First-principles data

## Zr4PtGe (I422)
r2SCAN results
basal-plane resistivity due to electron-phonon scattering at 300 K: 106.6 μΩ-cm
ρ_ph(300 K) along c: 74.58 μΩ-cm
λ_ep: 0.681
mean free path of electrons at 300 K: 1.940 nm

## Ti₆LiAs₂ (P6̄2m)
PBEsol results
remark: doubtful
basal-plane resistivity due to electron-phonon scattering at 300 K: 186.6 μΩ-cm
ρ_ph(300 K) along c: 71.89 μΩ-cm
λ_ep: 0.667
mean free path of electrons at 300 K: 1.379 nm

## ScPd2Sb (I4/mmm)
PBEsol results
remark: doubtful
basal-plane resistivity due to electron-phonon scattering at 300 K: 82.39 μΩ-cm
ρ_ph(300 K) along c: 64.99 μΩ-cm
λ_ep: 0.227
mean free path of electrons at 300 K: 9.148 nm

## PdAu₃ (I4/mmm)
r2SCAN results
basal-plane resistivity due to electron-phonon scattering at 300 K: 2.614 μΩ-cm
ρ_ph(300 K) along c: 2.360 μΩ-cm
λ_ep: 0.128
mean free path of electrons at 300 K: 44.11 nm

## NiAuIn₄ (P4/mmm)
r2SCAN results
basal-plane resistivity due to electron-phonon scattering at 300 K: 6.177 μΩ-cm
ρ_ph(300 K) along c: 7.780 μΩ-cm
λ_ep: 0.303
mean free path of electrons at 300 K: 17.09 nm

## Sc₃PdGa₃Ge₂ (P6̄2m)
r2SCAN results
basal-plane resistivity due to electron-phonon scattering at 300 K: 52.04 μΩ-cm
ρ_ph(300 K) along c: 75.68 μΩ-cm
λ_ep: 0.513
mean free path of electrons at 300 K: 4.382 nm

## TaAl₄ (R3̄m)
r2SCAN results
basal-plane resistivity due to electron-phonon scattering at 300 K: 9.358 μΩ-cm
ρ_ph(300 K) along c: 34.96 μΩ-cm
λ_ep: 0.501
mean free path of electrons at 300 K: 8.950 nm

## YNi2Ge (R-3m)
r2SCAN results
basal-plane resistivity due to electron-phonon scattering at 300 K: 11.26 μΩ-cm
ρ_ph(300 K) along c: 37.39 μΩ-cm
λ_ep: 0.426
mean free path of electrons at 300 K: 6.943 nm

## Ti₃Ta₃Al₂C₄ (P3̄m1)
r2SCAN results
basal-plane resistivity due to electron-phonon scattering at 300 K: 33.15 μΩ-cm
ρ_ph(300 K) along c: 148.8 μΩ-cm
λ_ep: 0.428
mean free path of electrons at 300 K: 8.259 nm

## La2Zn3 (P-3m1), on the lattice of Sr2Zn3
r2SCAN results
basal-plane resistivity due to electron-phonon scattering at 300 K: 58.16 μΩ-cm
ρ_ph(300 K) along c: 203.2 μΩ-cm
λ_ep: 0.533
mean free path of electrons at 300 K: 3.098 nm

## MgLaSn (P4/nmm)
r2SCAN results
basal-plane resistivity due to electron-phonon scattering at 300 K: 76.21 μΩ-cm
ρ_ph(300 K) along c: 138.2 μΩ-cm
λ_ep: 0.484
mean free path of electrons at 300 K: 3.262 nm

## Nb₂RuMo₂ (I4/mmm)
r2SCAN results
basal-plane resistivity due to electron-phonon scattering at 300 K: 25.54 μΩ-cm
ρ_ph(300 K) along c: 39.04 μΩ-cm
λ_ep: 0.655
mean free path of electrons at 300 K: 4.459 nm

## PtIr2CuAl4 (P4mm)
r2SCAN results
basal-plane resistivity due to electron-phonon scattering at 300 K: 16.06 μΩ-cm
ρ_ph(300 K) along c: 20.85 μΩ-cm
λ_ep: 0.366
mean free path of electrons at 300 K: 18.97 nm

## Hf₄RhPd (P4/mmm)
r2SCAN results
basal-plane resistivity due to electron-phonon scattering at 300 K: 23.76 μΩ-cm
ρ_ph(300 K) along c: 46.94 μΩ-cm
λ_ep: 0.477
mean free path of electrons at 300 K: 4.775 nm

## WPtCu (P6̄m2)
PBEsol results
remark: doubtful: the k-mesh, or the interpolation on it, may be too coarse
basal-plane resistivity due to electron-phonon scattering at 300 K: 20.34 μΩ-cm
ρ_ph(300 K) along c: 10.22 μΩ-cm
λ_ep: 0.332
mean free path of electrons at 300 K: 7.757 nm

## TiNiSb (P6₃mc)
r2SCAN results
basal-plane resistivity due to electron-phonon scattering at 300 K: 129.3 μΩ-cm
ρ_ph(300 K) along c: 29.29 μΩ-cm
λ_ep: 0.273
mean free path of electrons at 300 K: 4.715 nm